Q: What does HISS give for C replacing O near the amorphous SiO$_2$/amorphous InGaZnO$_4$ interface (structural model 2) (1.7 angstroms inside the SiO$_2$ (amorphous) from interface 1) (remark: one site in one model; a metastable level in HSE06; includes a wider rearrangement of the stack; an unsure charge correction; the same calculation in HSE06 missed its lab check)?
A: The +4/+3 CTL referenced to the VBM of amorphous InGaZnO$_4$ is 2.33 eV and the +3/+2 CTL referenced to the VBM of amorphous InGaZnO$_4$ is 2.74 eV.